Simulation summary

formula & space group & theory & result \\
\hline
LiTl2AgSe2 & Ibam & r2SCAN+rVV10 & electrons per atom (filled shells, Tl 6s) 1.8; band centre from the valence band top (filled shells, Tl 6s) -4.85 eV; electrons per atom (filled shells, Tl 6p) 1.1; electrons per atom (filled shells, Ag 4d) 9.8; band centre from the valence band top (filled shells, Ag 4d) -3.77 eV; electrons per atom (filled shells, Se 4p) 4.8 \\
Na$_5$NiO$_2$S & P4/mmm & r2SCAN & electrons per atom (filled shells, Ni 3d) 8.5; band centre from the valence band top (filled shells, Ni 3d) -1.78 eV; electrons per atom (filled shells, O 2p) 5.3; band centre from the valence band top (filled shells, O 2p) -3.77 eV; electrons per atom (filled shells, S 3p) 5.4; band centre from the valence band top (filled shells, S 3p) -2.33 eV \\
Ba2AlSn2 & Ibam & r2SCAN & electrons per atom (filled shells, Sn 5p) 3.6; band centre from the Fermi level (filled shells, Sn 5p) -1.43 eV \\
CuAl2 & I41/amd & r2SCAN & electrons per atom (filled shells, Cu 3d) 9.7; band centre from the Fermi level (filled shells, Cu 3d) -4.11 eV; electrons per atom (filled shells, Al 3p) 2.3; band centre from the Fermi level (filled shells, Al 3p) -4.07 eV \\
MgV$_2$Pd$_9$ & P4/mmm & r2SCAN & electrons per atom (filled shells, V 3d) 3.7; band centre from the Fermi level (filled shells, V 3d) -2.04 eV; electrons per atom (filled shells, Pd 4d) 9.3; band centre from the Fermi level (filled shells, Pd 4d) -2.94 eV \\
VPd$_6$Ag$_3$ & P2$_1$/m & r2SCAN & electrons per atom (filled shells, V 3d) 3.6; band centre from the Fermi level (filled shells, V 3d) -2.25 eV; electrons per atom (filled shells, Pd 4d) 9.4; band centre from the Fermi level (filled shells, Pd 4d) -2.65 eV; electrons per atom (filled shells, Ag 4d) 9.8; band centre from the Fermi level (filled shells, Ag 4d) -4.38 eV \\
cubic Laves phase YCo$_2$ & - & r2SCAN & electrons per atom (filled shells, Y 4d) 2.4; band centre from the Fermi level (filled shells, Y 4d) -2.39 eV; electrons per atom (filled shells, Co 3d) 7.8; band centre from the Fermi level (filled shells, Co 3d) -2.20 eV \\
Ca$_3$Fe$_2$(SeO$_3$)$_6$ & R$\bar{3}$c & r2SCAN+U & electrons per atom (filled shells, Fe 3d) 5.6; band centre from the valence band top (filled shells, Fe 3d) -5.89 eV; electrons per atom (filled shells, Se 4p) 2.1; band centre from the valence band top (filled shells, Se 4p) -4.80 eV; electrons per atom (filled shells, O 2p) 5.0; band centre from the valence band top (filled shells, O 2p) -2.71 eV \\
Cs$_2$PaI$_5$F & I4mm & r2SCAN+rVV10 & electrons per atom (filled shells, I 5p) 5.4; band centre from the valence band top (filled shells, I 5p) -2.89 eV; electrons per atom (filled shells, F 2p) 5.3; band centre from the valence band top (filled shells, F 2p) -6.38 eV \\
MgCdSe$_2$ & Pmc2$_1$ & r2SCAN+rVV10 & electrons per atom (filled shells, Cd 4d) 10; band centre from the valence band top (filled shells, Cd 4d) -7.50 eV; electrons per atom (filled shells, Se 4p) 5.3; band centre from the valence band top (filled shells, Se 4p) -1.67 eV \\
Mg2In6Ga & C2/m & r2SCAN & electrons per atom (filled shells, Ga 4p) 2.1; band centre from the Fermi level (filled shells, Ga 4p) -3.28 eV \\
Nb$_3$V$_8$In & P3m1 & r2SCAN & electrons per atom (filled shells, Nb 4d) 4.3; band centre from the Fermi level (filled shells, Nb 4d) -1.66 eV; electrons per atom (filled shells, V 3d) 4.0; band centre from the Fermi level (filled shells, V 3d) -1.39 eV; electrons per atom (filled shells, In 5s) 1.1; band centre from the Fermi level (filled shells, In 5s) -6.58 eV \\